Calculations on MnFePtPd [Imm2] with r²SCAN yield a density of states within about 0.4 eV of the Fermi level of 0.689 states/eV per atom, a shear modulus (Hill average) of 52.55 GPa, a Young's modulus (Hill average) of 142.6 GPa, a highest zone-centre vibration of the computed cell of 233.6 cm⁻¹, a largest spin moment on one atom of 4.122 μB and a Poisson's ratio (Hill average) of 0.357.

Calculations on La5Nb2O12 [#12] (+0.75% uniaxial strain along [100]) with HSE06 yield a density of states within about 0.4 eV of the Fermi level of 0.077 states/eV per atom.

Calculations on C12H8Br2AgN4 [#2] (on the lattice of C12H8Br2CuN4) with vdW-DF-cx (remark: doubtful: a missing or small moment may come from starting with too little spin, or none) yield a density of states within about 0.4 eV of the Fermi level of 0.104 states/eV per atom.

With PBEsol, we obtain for MgAgZn2Te4 [#40] a density of states within about 0.4 eV of the Fermi level of 0.384 states/eV per atom, a shear modulus (Hill average) of 11.46 GPa, a Young's modulus (Hill average) of 31.73 GPa, a Poisson's ratio (Hill average) of 0.385, a longitudinal speed of sound in a polycrystal of 3.362 km/s and a transverse speed of sound in a polycrystal of 1.456 km/s.

With PBEsol, we obtain for Ti3MoPd2 [P-3m1] (at 16 GPa) a density of states within about 0.4 eV of the Fermi level of 0.936 states/eV per atom.

With HSEsol, we obtain for ScV2B6 [#191] (P6/mmm order with 42% unlike pairs) a density of states within about 0.4 eV of the Fermi level of 0.223 states/eV per atom.

With r2SCAN+D3(BJ)-ATM+SOC, we obtain for SrCd2YTe4 [#10] (remark: doubtful: the average over energy may be far from the value at the Fermi level itself, and can even change the other way) a density of states within about 0.4 eV of the Fermi level of 0.363 states/eV per atom.

Calculations on RuPd2NiSi4 [#6] with PBEsol yield a density of states within about 0.4 eV of the Fermi level of 0.267 states/eV per atom.